{"compound": "underdense amorphous InGaZnO4 of density 4.75 g/cm³", "system": "O atom (neighbours Ga at 1.81 Å (which has 4 O), Ga at 1.86 Å (4 O), In at 2.08 Å (5 O)), pristine, quenched model 4", "method": "LAK ΔSCF on r2SCAN geometries", "remark": "not checked against measurements; a learned potential made the glass", "O 1s core-level shift (CLS) from the mean O binding energy in the pristine film [eV]": 0.51}